{"formula": "Zr2TiTe6", "sg": "C2/m", "xc": "r2SCAN+rVV10", "ΔH_f [eV per atom]": -1.0}
{"formula": "Co3Si", "sg": "I4/mcm", "xc": "HSE06", "remark": "doubtful: it includes the strain energy of another functional's geometry", "ΔH_f [eV per atom]": -0.2}
{"formula": "diindium selenide", "sg": "P-3m1", "xc": "HSE06", "remark": "doubtful: it includes the strain energy of another functional's geometry", "ΔH_f [eV per atom]": -0.3}
{"formula": "Ni7RhPd2", "sg": "C2", "xc": "MACE-MPA-0 (machine-learned potential)", "ΔH_f [eV per atom]": 0.0}
{"formula": "La2WMoC3", "sg": "Cm", "xc": "HSE06", "remark": "doubtful: it includes the strain energy of another functional's geometry", "ΔH_f [eV per atom]": -0.2}
{"formula": "LaCuIn", "sg": "P-62m", "xc": "PBEsol", "ΔH_f [eV per atom]": -0.4}
{"formula": "ZrTiSi", "sg": "I4/mmm", "xc": "PET-OMAD-S (machine-learned potential)", "ΔH_f [eV per atom]": -0.8}
{"formula": "TiMo2S6", "sg": "Cm", "xc": "MS-PBEl", "remark": "doubtful: it includes the strain energy of another functional's geometry", "ΔH_f [eV per atom]": -0.8}
{"formula": "hexagonal hafnium diboride", "experimental value": "formation enthalpy -80 kcal/mol (298 K)", "xc": "r2SCAN+SOC", "remark": "doubtful: it includes the strain energy of another functional's geometry", "ΔH_f [eV per atom]": -1.1}
{"formula": "Mg2IrSi2", "sg": "P4/mbm", "xc": "PBEsol", "ΔH_f [eV per atom]": -0.5}
{"formula": "Nb2Sn3S6Se4", "sg": "Cm", "xc": "r2SCAN+D3(BJ)", "ΔH_f [eV per atom]": -0.7}
{"formula": "BaGa4O7", "sg": "C2/c", "xc": "PBEsol+D3", "remark": "doubtful: it includes the strain energy of another functional's geometry", "ΔH_f [eV per atom]": -2.2}
{"formula": "Sr2Ni3", "sg": "Cmce", "xc": "mBEEF", "remark": "doubtful: it includes the strain energy of another functional's geometry", "ΔH_f [eV per atom]": 0.0}
{"formula": "Ba3SiS5", "sg": "P-43m", "xc": "r²SCAN", "ΔH_f [eV per atom]": -1.9}
{"formula": "PdSnSe4", "sg": "P21/c", "xc": "LDA", "remark": "doubtful: it includes the strain energy of another functional's geometry", "ΔH_f [eV per atom]": -0.2}
{"formula": "Li2NbO3", "sg": "C2/m", "xc": "r²SCAN", "ΔH_f [eV per atom]": -2.5}